At the HSE06 level, ordered MgZn2Sb1.5As0.5 in Cm, no. 8 (remark: doubtful: it includes the strain energy of another functional's geometry) shows a ΔE_mix vs. P-3m1 MgZn2As2 and P-3m1 MgZn2Sb2 of 17.52 meV atom⁻¹.